Simulation summary

Calculations on Ba2ZrTiO6 (Fm-3m) (+1.5% uniaxial strain along [110], other dimensions held) with DFT-r2SCAN yield a hole effective mass (harmonic mean over directions) of 1.261 m_0, a strain energy per atom of 2.991 meV/atom and an axial stress under uniaxial loading (tensile positive) of 4.556 GPa.
With DFT (LDA), we obtain for PbSi5N8 (Pm) (remark: doubtful) a hole effective mass (harmonic mean over directions) of 2.082 m_0.
With DFT-r2SCAN, we obtain for Mg2GeSiO6 (No. 9) a hole effective mass (harmonic mean over directions) of 3.746 m_0.
With DFT-PBE, we obtain for SiO2 (No. 15) (uniaxial strain ∥ [001]: -3%) (remark: doubtful) a hole effective mass (harmonic mean over directions) of 2.323 m_0.
Calculations on Ba2HfZrO6 (barium hafnium zirconium oxide) (No. 225) (pressurized to 3 GPa) with DFT-PBEsol (remark: doubtful) yield a hole effective mass (harmonic mean over directions) of 1.167 m_0.
Calculations on Cd4SnSiO8 (No. 216) with DFT-PBE (remark: doubtful) yield a hole effective mass (harmonic mean over directions) of 1.393 m_0.
Calculations on Na5Cl4Br (R-3m) with DFT (LDA) yield a hole effective mass (harmonic mean over directions) of 1.091 m_0.
With r²SCAN+rVV10, we obtain for ZnCdPb2O4 (zinc cadmium lead oxide) (No. 99) (remark: doubtful) a hole effective mass (harmonic mean over directions) of 1.245 m_0.
Calculations on Sr2GaNbN4 (P4mm) with DFT-PBEsol (remark: doubtful) yield a hole effective mass (harmonic mean over directions) of 0.713 m_0.
Calculations on LuYGa2O6 (lutetium yttrium gallium oxide) (No. 44) with DFT-r2SCAN (remark: doubtful) yield a hole effective mass (harmonic mean over directions) of 1.160 m_0.
With DFT-PBE, we obtain for GeYSbS4 (I-4m2) (remark: doubtful: the gap is so narrow that the bands may be inverted) a hole effective mass (harmonic mean over directions) of 0.080 m_0.
With DFT-PBE, we obtain for GaZnInO4 (R3m) (remark: doubtful) a hole effective mass (harmonic mean over directions) of 0.987 m_0.
With DFT-PBE, we obtain for orthorhombic LaTaO4 (under biaxial strain of +0.5% in the (001) plane) (remark: doubtful) a hole effective mass (harmonic mean over directions) of 2.381 m_0.
With rSCAN, we obtain for AgBS2 (No. 122) a hole effective mass (harmonic mean over directions) of 0.798 m_0.
With GLLB-SC, we obtain for ScCu2InO4 (scandium copper indium oxide) (No. 164) a hole effective mass (harmonic mean over directions) of 2.873 m_0.
Calculations on Ba6SiGeO10 (No. 121) (under biaxial strain of +1% in the (110) plane) with DFT-PBEsol (remark: doubtful) yield a hole effective mass (harmonic mean over directions) of 1.161 m_0.